Calculated properties

polar orthorhombic ZrO2, zirconium-site molybdenum (Mo_Zr), dopant-favourable growth limit, (Δμ_Mo, Δμ_Zr) = (0, -4.85) eV with respect to the elements by r2SCAN with HSE06 band edges (remark: not checked against measurements) => formation energy in the -4 charge state with the Fermi level at the valence band maximum 19.94 eV, E_form (E_F at midgap) 0.82 eV
rutile (TiO2), titanium-site antimony (Sb_Ti), dopant-favourable growth limit, (Δμ_Sb, Δμ_Ti) = (-0.57, -6.03) eV with respect to the elements by r2SCAN with HSE06 band edges (remark: not checked against measurements) => formation energy in the +1 charge state with the Fermi level at the valence band maximum -2.41 eV, E_form (E_F at midgap) -0.72 eV
m-HfO2, silver interstitial (Ag_i), dopant-favourable growth limit, μ_Ag − μ_Ag(elemental) = 0 eV by r2SCAN with HSE06 band edges (remark: a lower state may be missing; an unsure finite-size correction; not checked against measurements) => formation energy in the +3 charge state with the Fermi level at the valence band maximum -1.17 eV
ordered Ga0.125Al0.875N in Cm, gallium-site beryllium (Be_Ga), atomically ordered alloy, growth limit most favourable to defect formation, beryllium and gallium chemical potentials of -1.33 and -0.27 eV, respectively, measured from the elements by r2SCAN with HSE06 band edges (remark: not checked against measurements) => formation energy in the +1 charge state with the Fermi level at the valence band maximum 3.37 eV, formation energy in the -1 charge state with the Fermi level at the valence band maximum 3.60 eV, E_form (E_F at midgap) 0.98 eV
rock-salt MgO, magnesium-site scandium (Sc_Mg), dopant-favourable growth limit, (Δμ_Sc, Δμ_Mg) = (-0.74, 0) eV with respect to the elements by r2SCAN with HSE06 band edges (remark: not checked against measurements) => formation energy in the +1 charge state with the Fermi level at the valence band maximum -4.20 eV, E_form (E_F at midgap) -0.93 eV
cubic Y2O3 in Ia-3, zinc interstitial (Zn_i), using elemental reference phases for the atomic chemical potentials by HSE06 hybrid DFT (remark: a lower state may be missing; the guest may have taken a host atom's site; not checked against measurements) => formation energy in the -2 charge state with the Fermi level at the valence band maximum 14.71 eV
α-SnO, tantalum interstitial (Ta_i), dopant-favourable growth limit, μ_Ta − μ_Ta(elemental) = -3.77 eV by r2SCAN+rVV10 with HSE06 band edges (remark: an unsure finite-size correction; a lower state may be missing; the defect may not keep this charge in a larger cell; not checked against measurements) => formation energy in the +3 charge state with the Fermi level at the valence band maximum 5.56 eV
C-type Dy2O3, oxygen-site sulfur (S_O), dopant-favourable growth limit, (Δμ_S, Δμ_O) = (-0.59, -2.25) eV with respect to the elements by r2SCAN with HSE06 band edges (remark: an unsure finite-size correction; the guest's 4f shell is frozen; not checked against measurements) => formation energy in the +6 charge state with the Fermi level at the valence band maximum -4.62 eV, formation energy in the +5 charge state with the Fermi level at the valence band maximum -2.98 eV, formation energy in the +4 charge state with the Fermi level at the valence band maximum -2.92 eV, formation energy in the +3 charge state with the Fermi level at the valence band maximum -1.31 eV
normal spinel MgAl2O4, copper interstitial (Cu_i), dopant-favourable growth limit, μ_Cu − μ_Cu(elemental) = 0 eV by r2SCAN with HSE06 band edges (remark: a lower state may be missing; not checked against measurements) => formation energy in the +2 charge state with the Fermi level at the valence band maximum -1.25 eV, formation energy in the +1 charge state with the Fermi level at the valence band maximum 1.12 eV, formation energy in the -1 charge state with the Fermi level at the valence band maximum 14.26 eV, E_form (E_F at midgap) 4.72 eV
alpha-Si3N4 in P31c, interstitial Fe, in the growth that favours it most, with chemical potentials relative to the elements of 0 eV for Fe by r2SCAN with HSE06 band edges (remark: a lower state may be missing; an unsure finite-size correction; not checked against measurements) => formation energy in the +3 charge state with the Fermi level at the valence band maximum -1.38 eV, formation energy in the -4 charge state with the Fermi level at the valence band maximum 25.39 eV
WO3 in P21/c, interstitial F, in the growth that favours it most, with chemical potentials relative to the elements of -2.48 eV for F by r2SCAN with HSE06 band edges (remark: a lower state may be missing; the guest may have taken a host atom's site; not checked against measurements) => formation energy in the +3 charge state with the Fermi level at the valence band maximum -2.54 eV
monoclinic Ga2O3, gallium-site strontium (Sr_Ga), Wyckoff position 4i, 6-fold coordinated by O at 2.00 Å on average, chemical potentials chosen to minimize the formation energy, μ_Sr = -5.75 eV and μ_Ga = -3.57 eV referenced to the elements by r2SCAN with HSE06 band edges + a polaron self-interaction correction (remark: not converged with the cell's size; not checked against measurements) => formation energy in the 0 charge state with the Fermi level at the valence band maximum 4.00 eV
2H-WS2 in P63/mmc, Ti on W's site, in the growth that favours it most, with chemical potentials relative to the elements of -3.15 eV for Ti and -1.33 eV for W by r2SCAN+rVV10 with HSE06 band edges (remark: not checked against measurements) => formation energy in the 0 charge state with the Fermi level at the valence band maximum 0.94 eV, formation energy in the -1 charge state with the Fermi level at the valence band maximum 1.29 eV, formation energy in the -2 charge state with the Fermi level at the valence band maximum 2.14 eV, E_form (E_F at midgap) 0.50 eV
tetragonal GeO2, oxygen-site carbon (C_O), dopant-favourable growth limit, (Δμ_C, Δμ_O) = (0, -2.73) eV with respect to the elements by r2SCAN with HSE06 band edges (remark: not checked against measurements) => formation energy in the 0 charge state with the Fermi level at the valence band maximum 4.81 eV, formation energy in the -1 charge state with the Fermi level at the valence band maximum 6.97 eV, E_form (E_F at midgap) 4.81 eV
zinc-blende InP in F-43m, indium-site hafnium (Hf_In), dopant-favourable growth limit, (Δμ_Hf, Δμ_In) = (-2.2, 0) eV with respect to the elements by r2SCAN+rVV10 with HSE06 band edges + a hydrogenic model with r2SCAN's band mass (remark: not checked against measurements) => formation energy in the 0 charge state with the Fermi level at the valence band maximum 2.30 eV
Si2ON2 in Cmc21, Pb on Si's site, in the growth that favours it most, with chemical potentials relative to the elements of 0 eV for Pb and -1.69 eV for Si by r2SCAN with HSE06 band edges (remark: not converged with the cell's size; not checked against measurements) => formation energy in the 0 charge state with the Fermi level at the valence band maximum 5.64 eV, formation energy in the -2 charge state with the Fermi level at the valence band maximum 13.12 eV, E_form (E_F at midgap) 5.64 eV
3C-SiC in F-43m, interstitial As, in the growth that favours it most, with chemical potentials relative to the elements of 0 eV for As by r2SCAN with HSE06 band edges (remark: a lower state may be missing; the guest may have taken a host atom's site; not checked against measurements) => formation energy in the +2 charge state with the Fermi level at the valence band maximum 6.29 eV, formation energy in the +1 charge state with the Fermi level at the valence band maximum 7.53 eV, E_form (E_F at midgap) 8.52 eV
h-BN, boron-site ruthenium (Ru_B), dopant-favourable growth limit, (Δμ_Ru, Δμ_B) = (0, -1.77) eV with respect to the elements by r2SCAN+rVV10 with HSE06 band edges (remark: not converged with the cell's size; the defect may not keep this charge in a larger cell; an unsure finite-size correction; not checked against measurements) => formation energy in the +3 charge state with the Fermi level at the valence band maximum 4.76 eV
InAl7N8 in Cm, C on N's site, an ordered alloy, on the 2a site with 4 Al neighbours at a mean 1.92 Å, with chemical potentials relative to the elements of 0 eV for C and -0.2 eV for N by r2SCAN with HSE06 band edges (remark: not checked against measurements) => formation energy in the +2 charge state with the Fermi level at the valence band maximum 4.18 eV, formation energy in the +1 charge state with the Fermi level at the valence band maximum 3.88 eV, formation energy in the 0 charge state with the Fermi level at the valence band maximum 4.46 eV, formation energy in the -1 charge state with the Fermi level at the valence band maximum 6.22 eV, E_form (E_F at midgap) 3.95 eV
hexagonal La2O3 in P-3m1, lanthanum-site rhodium (Rh_La), dopant-favourable growth limit, (Δμ_Rh, Δμ_La) = (0, -6.43) eV with respect to the elements by r2SCAN with HSE06 band edges (remark: not checked against measurements) => formation energy in the +5 charge state with the Fermi level at the valence band maximum -3.25 eV, formation energy in the +4 charge state with the Fermi level at the valence band maximum -1.79 eV, formation energy in the +3 charge state with the Fermi level at the valence band maximum -1.97 eV, formation energy in the +2 charge state with the Fermi level at the valence band maximum -0.91 eV, formation energy in the +1 charge state with the Fermi level at the valence band maximum 0.57 eV, formation energy in the 0 charge state with the Fermi level at the valence band maximum 2.09 eV
ordered PbZr0.5Ti0.5O3 in R3m, titanium-site ruthenium (Ru_Ti), dopant-favourable growth limit, (Δμ_Ru, Δμ_Ti) = (0, -6.58) eV with respect to the elements by r2SCAN with HSE06 band edges (remark: not checked against measurements) => formation energy in the +4 charge state with the Fermi level at the valence band maximum -2.57 eV, formation energy in the +3 charge state with the Fermi level at the valence band maximum -2.24 eV, formation energy in the +2 charge state with the Fermi level at the valence band maximum -1.82 eV, formation energy in the +1 charge state with the Fermi level at the valence band maximum -1.39 eV, formation energy in the 0 charge state with the Fermi level at the valence band maximum 0.46 eV, formation energy in the -1 charge state with the Fermi level at the valence band maximum 2.74 eV
Al7BN8 in Cm, boron-site molybdenum (Mo_B), atomically ordered alloy, growth limit most favourable to defect formation, molybdenum and boron chemical potentials of 0 and -1.66 eV, respectively, measured from the elements by r2SCAN with HSE06 band edges (remark: the host itself is unstable; the chemical potentials are unsure; not checked against measurements) => formation energy in the +2 charge state with the Fermi level at the valence band maximum -4.29 eV, formation energy in the +1 charge state with the Fermi level at the valence band maximum -2.74 eV, formation energy in the 0 charge state with the Fermi level at the valence band maximum 0.71 eV, formation energy in the -1 charge state with the Fermi level at the valence band maximum 4.63 eV, formation energy in the -2 charge state with the Fermi level at the valence band maximum 9.88 eV, formation energy in the -3 charge state with the Fermi level at the valence band maximum 15.25 eV
zinc-blende GeSi in F-43m, Br on Ge's site, with the pure elements as reservoirs by HSE06 hybrid DFT (remark: not converged with the cell's size; not checked against measurements) => formation energy in the -1 charge state with the Fermi level at the valence band maximum 4.74 eV
bixbyite Sc2O3, zinc interstitial (Zn_i), dopant-favourable growth limit, μ_Zn − μ_Zn(elemental) = 0 eV by r2SCAN with HSE06 band edges (remark: a lower state may be missing; not checked against measurements) => formation energy in the +2 charge state with the Fermi level at the valence band maximum -3.37 eV, formation energy in the +1 charge state with the Fermi level at the valence band maximum 1.27 eV, formation energy in the 0 charge state with the Fermi level at the valence band maximum 5.40 eV, formation energy in the -1 charge state with the Fermi level at the valence band maximum 10.65 eV, formation energy in the -2 charge state with the Fermi level at the valence band maximum 15.77 eV, E_form (E_F at midgap) 2.33 eV